At the r2SCAN meta-GGA level, Co2Pt3Cu [P4/mmm] shows a resistivity times mean free path along worst axis of 12.0 ×10⁻¹⁶ Ω m² and a spin polarisation of current of 47 %. At the r2SCAN+rVV10 level, C16H12 [P2_1/c, monoclinic] shows a nearest neighbours (C–H) of 1.08 Å and a nearest neighbours (C–C) of 1.34 Å. At the r2SCAN meta-GGA level, NbO(AsO4) [Pna2_1, orthorhombic] shows a mean Bader charge (Nb) of 2.99 e, a mean Bader charge (As) of 2.96 e and a mean Bader charge (O) of -1.19 e. According to r2SCAN+rVV10, KTlCu2Br4 [I222] has a volume of 29.0 Å³/atom. According to r2SCAN meta-GGA, ZnGa11 [P6/mmm, hexagonal] has an energy of formation of 0.16 eV/atom. At the r2SCAN meta-GGA level, Zr3Co2Pd [P4/mmm, tetragonal] shows a log moment slope with log volume of 1.48 and a hydrostatic bulk modulus of 135 GPa. According to r2SCAN + SOC, FrBrCl2 [R-3m] has a valence spin splitting of 0.00 meV, a valence spin splitting coefficient α of 0.00 eV Å, a conduction spin splitting of 0.00 meV and a conduction spin splitting coefficient α of 0.00 eV Å. At the r2SCAN meta-GGA level, BiInTaO6 [P4_2nm, tetragonal] shows a states at the Fermi level of 0.19 per eV per atom. According to r2SCAN+U shifted to the HSE06 gap, NiWO(PO4)2 [Pnma] has a refractive index at 589 nm (along a) of 1.99, a refractive index at 589 nm (along b) of 1.83 and a refractive index at 589 nm (along c) of 1.88. At the r2SCAN+rVV10 level, C3H8BrNPd [P2_1/c, monoclinic] shows a mean Bader basin volume (N) of 15.3 Å³, a mean Bader basin volume (H) of 5.3 Å³, a mean Bader basin volume (Pd) of 21.0 Å³, a mean Bader basin volume (C) of 10.9 Å³ and a mean Bader basin volume (Br) of 37.4 Å³. According to r2SCAN+rVV10, RuS [P4/nmm] has a field gradient Vzz (Ru) of 3.03 ×10²¹ V/m², a field gradient's asymmetry (Ru) of 0.00, a quadrupole coupling size (Ru) of 33.7 MHz, a highest NQR line (Ru) of 10.1 MHz, a field gradient Vzz (S) of -6.42 ×10²¹ V/m² and a field gradient's asymmetry (S) of 0.00. At the r2SCAN+rVV10 level, C8H14O12Zn [P-1, triclinic] shows a mean Bader basin volume (Zn) of 8.8 Å³, a mean Bader basin volume (H) of 2.9 Å³, a mean Bader basin volume (C) of 7.8 Å³ and a mean Bader basin volume (O) of 15.5 Å³. At the r2SCAN meta-GGA level, LaScCo10 [Pmmm, orthorhombic] shows an electrons per atom (filled shells, Co 3d) of 7.8 and a band centre from the Fermi level (filled shells, Co 3d) of -2.78 eV. According to r2SCAN meta-GGA, Cu3VSe2S2 [Cmm2, orthorhombic] has a distance to the next valence band of 0.01 eV. At the r2SCAN+U+rVV10 level, RbMnICl2 [P2_1/m, monoclinic] shows a distance to the next valence band of its spin of 0.00 eV. According to r2SCAN meta-GGA, HfZr2Ni3PdAs4 [Pm, monoclinic] has an electrons per atom (filled shells, Hf 5d) of 3.2, a band centre from the Fermi level (filled shells, Hf 5d) of -3.28 eV, an electrons per atom (filled shells, Zr 4d) of 3.1, a band centre from the Fermi level (filled shells, Zr 4d) of -3.08 eV, an electrons per atom (filled shells, Ni 3d) of 8.9 and a band centre from the Fermi level (filled shells, Ni 3d) of -2.23 eV. At the r2SCAN meta-GGA level, PbTh2N2 [I4/mmm, tetragonal] shows a mean Bader basin volume (Pb) of 46.8 Å³, a mean Bader basin volume (Th) of 22.6 Å³ and a mean Bader basin volume (N) of 14.2 Å³. At the r2SCAN+rVV10 level, C26H39Cl2DyN2O4 [C2, monoclinic] shows a field gradient Vzz (N) of 4.78 ×10²¹ V/m², a field gradient's asymmetry (N) of 0.89, a quadrupole coupling size (N) of 2.36 MHz, a highest NQR line (N) of 2.30 MHz, a field gradient Vzz (Cl) of 1.90 ×10²¹ V/m² and a field gradient's asymmetry (Cl) of 0.14. At the r2SCAN+rVV10 level, Tl2PbHgBr6 [R3, rhombohedral] shows a mean Bader charge (Tl) of 0.72 e, a mean Bader charge (Pb) of 1.20 e, a mean Bader charge (Hg) of 0.79 e and a mean Bader charge (Br) of -0.57 e. At the HSE06 hybrid DFT level, RbTcBr5 [C2/c, monoclinic] shows a calculated least direct gap of 1.40 eV. At the r2SCAN meta-GGA level, K6Hg2O [Fm-3m, cubic] shows a colour CIELAB (L*) of 78, a colour CIELAB (a*) of -5, a colour CIELAB (b*) of 56 and a colour CIELAB (C*) of 56. According to r2SCAN+rVV10, C26H26F6N8O6Si [P-1, triclinic] has a mean Bader basin volume (Si) of 2.3 Å³, a mean Bader basin volume (C) of 9.8 Å³, a mean Bader basin volume (O) of 17.1 Å³, a mean Bader basin volume (N) of 12.2 Å³, a mean Bader basin volume (H) of 4.9 Å³ and a mean Bader basin volume (F) of 14.4 Å³. At the r2SCAN meta-GGA level, Y3N2S [P6_3/mmc, hexagonal] shows a quadrupole coupling size (S) of 4.92 MHz and a highest NQR line (S) of 2.46 MHz. At the r2SCAN+U level, Na2LiUBr6 [P2_1/c, monoclinic] shows a volume of 29.3 Å³/atom.